(0001)-oriented Zr3NO surface [No. 148], 10.4 Å thin film; HSE; electronic DOS in a window of about ±0.2 eV centered on the Fermi energy: 0.426 states/eV per atom
hafnium niobium tin sulfide (Hf2NbSnS8) [No. 10]; r²SCAN+D3(BJ); electronic DOS in a window of about ±0.4 eV centered on the Fermi energy: 0.268 states/eV per atom
tantalum nitride (Ta2N) [No. 162], Ge-on-Ta substitution, 5.56% Ge substitution; HSE; electronic DOS in a window of about ±0.4 eV centered on the Fermi energy: 0.259 states/eV per atom
CrPdAgAu intermetallic [No. 47]; GGA-PBEsol; compression modulus: 155 GPa
Gd2Co2BC3 [No. 1]; GGA-PBEsol; total magnetic moment per atom: 1.7 μB per atom
scandium gallium oxide (Sc3GaO) [No. 63], (110) slab, 6.4 Å thin film; r²SCAN; mean nearest-neighbour (NN) spacing: 2.266 Å; film thickness measured between the outermost atomic centers: 5.346 Å; shortest interatomic distance d_min: 2.084 Å
Pt2SSe3, Sb-on-Se substitution (site 5 of 6) in a sheet, 8.33% Sb substitution; optB88-vdW (remark: doubtful); workfunction: 5.9 eV
lutetium tin oxide (Lu2Sn2O7) [No. 227]; GGA-PBEsol; a-axis lattice constant: 10.29 Å [measured: a = 10.294 Å (pyrochlore)]
aluminum gallium oxide (AlGaO2) [No. 44]; HSE (remark: doubtful: the cell and its end members may not have kept one structure); mixing enthalpy with respect to Immm GaO and Immm AlO: -48.61 meV per atom
Hf3TiC2N2 [No. 12], neutral native N interstitial, 48-atom simulation cell; SG4; electronic DOS in a window of about ±0.4 eV centered on the Fermi energy: 0.286 states/eV per atom
calcium gold antimonide (Ca6AuSb2), (10-10)-oriented film, thickness t ≈ 14 Å (ordered-cell indices); r²SCAN; workfunction: 2.7 eV
thallium iron sulfide (TlFeS2) [No. 12], (100) slab, 15.1 Å thin film; MACE-MPA-0 (machine-learned potential) (remark: not the ground state); surface formation energy: 0.1 J/m²
HfTi2In intermetallic [No. 123], Zn-on-In substitution, 1-in-8 replacement; r²SCAN+rVV10; substitutional energy: 0.4 eV
Y5Te [P4/mmm], (110) surface, 5.4 Å film; GGA-PBEsol; surface formation energy: 0.9 J/m²
scandium zirconium silicide (ScZrSi) [No. 129], (100) slab, 16.0 Å thin film; SOGGA; electronic DOS in a window of about ±0.2 eV centered on the Fermi energy: 0.960 states/eV per atom
Rh2Sn intermetallic [No. 62], (110) slab, 5.0 Å thin film; GGA-PBEsol; calculated band-gap energy: 0.0 eV
Sc3PdNi2 [P4/mmm]; r²SCAN+rVV10; electronic DOS in a window of about ±0.2 eV centered on the Fermi energy: 0.576 states/eV per atom
La2OS2 [No. 36]; GGA-PBEsol; calculated smallest direct gap: 2.069 eV
Cd4SSe2Te [No. 38], neutral native Te interstitial, 32-atom cell, chemical potentials of the pure elements; LDA (remark: doubtful: it includes the strain energy of another functional's geometry); defect formation energy: 1.2 eV
tin zirconium chloride (SnZrCl6) [No. 148], Sb-on-Sn substitution, 1-in-4 replacement; r²SCAN (remark: doubtful); substitutional energy: 2.1 eV
V4Co3Os intermetallic [No. 229]; r²SCAN (remark: doubtful: the reference from which the result counts may be unsound); mixing enthalpy with respect to Pm-3m VCo and Pm-3m VOs: -28.48 meV per atom
La3Cu2Zn7 intermetallic [No. 12], (100) slab, 13.2 Å thin film; r²SCAN; mean nearest-neighbour (NN) spacing: 2.681 Å; film thickness measured between the outermost atomic centers: 12.00 Å; shortest interatomic distance d_min: 2.404 Å
CoPdNi2 [P-6m2], Fe substituting for Pd, 1 in 9; r²SCAN (remark: doubtful); net spin magnetization integrated over the cell: 37.61 μB
SrPd2Ga intermetallic [No. 194], neutral vacancy on the Sr sublattice, 32-atom cell, chemical potentials of the pure elements; SOGGA (remark: doubtful: it includes the strain energy of another functional's geometry); defect formation energy: 3.5 eV
(100)-oriented NaO2Cl surface [No. 15], 5.8 Å thin film; HSE; CBM depth below vacuum: 1.3 eV
Mg3Y3AgZn2 [P-62m], (10-10) surface, 19.4 Å film; r²SCAN; electronic DOS in a window of about ±0.2 eV centered on the Fermi energy: 0.914 states/eV per atom
Ga6AlAs7 [I-4m2], Hg substituting for Ga (site 3 of 3), 16.7% Hg; HSE; calculated largest energy gap near the Fermi level: 0.553 eV; calculated E_LUMO − E_HOMO: 0.000 eV
WMoSSe3 [R3m], F substituting for S, 1 in 4; PBE0 (remark: doubtful: the step to a band edge, which was taken from another method's bands, may not hold here); calculated E_LUMO − E_HOMO: 0.000 eV
copper manganese tungsten selenide (Cu6MnWSe8) [No. 115], neutral vacancy on the Se sublattice (next to 3 Cu and 1 Mn), 32-atom simulation cell; r²SCAN+rVV10; net spin magnetization integrated over the cell: 8 μB; largest atomic spin magnetic moment: 4.164 μB
spinel Mg2VO4; PBEsol+DMFT; largest long-lived d-shell local moment in the paramagnetic state: 0.970 μB; largest instantaneous d-shell moment m_inst: 1.523 μB
Ca2Ir4Ga3Sn intermetallic [No. 115], neutral vacancy on the Ir sublattice (site 1 of 3), 30-atom simulation cell; GGA-PBEsol; electronic DOS in a window of about ±0.4 eV centered on the Fermi energy: 0.432 states/eV per atom
(100)-oriented perovskite YGaO3 surface [No. 62], 5.5 Å thin film; GGA-PBEsol; ionization potential (IP): 5.8 eV